Computed values

CuBeGaSe3 (P21) by r2SCAN+rVV10 → net magnetic moment 0.0 μB per atom
Y2Hf3N6 (C2/m) by r²SCAN → net magnetic moment 0.0 μB per atom
monoclinic Ni5Pd7 (C2/m, No. 12) by r²SCAN → net magnetic moment 0.6 μB per atom
cubic cobalt(IV) oxide (Fd-3m, No. 227) by r²SCAN → net magnetic moment 0.3 μB per atom
Mg4Cd10SiTe16 (I-42m) by r2SCAN+rVV10 → net magnetic moment 0.0 μB per atom
monoclinic Pd2SbTe3 (Cm, No. 8) by r2SCAN+rVV10 → net magnetic moment 0.0 μB per atom
rhombohedral La12O24Sn2SrTc (R-3, No. 148) by HSEsol → net magnetic moment 0.1 μB per atom
AgAlP2S6 (P21) by r2SCAN+rVV10 → net magnetic moment 0.0 μB per atom
tetragonal Ir4LaRbSi4 (P4/mmm, No. 123) by r²SCAN → net magnetic moment 0.0 μB per atom
Y2Mg3ONSe3Br (P21/m) by r2SCAN+rVV10 → net magnetic moment 0.0 μB per atom
triclinic CoNi7Si8 (P-1, No. 2) by r²SCAN → net magnetic moment 0.0 μB per atom
ZrSn3O8 (P21212) by r²SCAN → net magnetic moment 0.0 μB per atom
NbMo7Ge4Si12 (P4/mmm) by r²SCAN → net magnetic moment 0.0 μB per atom
Mg2Zn3TeS4 (R3m) by r²SCAN → net magnetic moment 0.0 μB per atom
monoclinic beryllium hydrogen carbonate (C2/c, No. 15) by r2SCAN+rVV10 → net magnetic moment 0.0 μB per atom
tetragonal Ca9O40Re10 (I-4, No. 82) by r²SCAN (remark: the magnetic order is undecided) → net magnetic moment 0.1 μB per atom
cubic BaCu4La3O12 (Im-3, No. 204) by r²SCAN → net magnetic moment 0.0 μB per atom
Cu3Sn4I (C2/m) by r2SCAN+rVV10 → net magnetic moment 0.0 μB per atom
orthorhombic Ni6TaZr5 (Amm2, No. 38) by r²SCAN → net magnetic moment 0.0 μB per atom
orthorhombic AlCsO4Ti (Pna2_1, No. 33) by r2SCAN+rVV10 → net magnetic moment 0.0 μB per atom
monoclinic O7SnV2 (P2_1, No. 4) by r²SCAN → net magnetic moment 0.0 μB per atom
trigonal BrC6S2Sc6Ta3 (P-3m1, No. 164) by r²SCAN → net magnetic moment 0.0 μB per atom
monoclinic Ba2Ca3N6Si2 (C2/c, No. 15) by r²SCAN → net magnetic moment 0.0 μB per atom
Cs2LuYSi2S8 (P21) by r²SCAN → net magnetic moment 0.0 μB per atom
rhombohedral BS3W (R3m, No. 160) by HSE06+D3 → net magnetic moment 0.0 μB per atom
triclinic AsF10KNaSb (P-1, No. 2) by r2SCAN+rVV10 → net magnetic moment 0.0 μB per atom
rhombohedral C8Hf4KSb2Ta5 (R-3m, No. 166) by r²SCAN → net magnetic moment 0.0 μB per atom
monoclinic OsRhS2SbTe (P2_1, No. 4) by r2SCAN+rVV10 → net magnetic moment 0.0 μB per atom
cubic Al7Cu16Sc6 (Fm-3m, No. 225) by r²SCAN (remark: the magnetic order is undecided) → net magnetic moment 0.0 μB per atom
orthorhombic Ga3PSe3 (Cmc2_1, No. 36) by r2SCAN+rVV10 → net magnetic moment 0.0 μB per atom
boron subarsenide (B6As) by r²SCAN → net magnetic moment 0.0 μB per atom
monoclinic platinum digermanide (P2_1/c, No. 14) by r²SCAN → net magnetic moment 0.0 μB per atom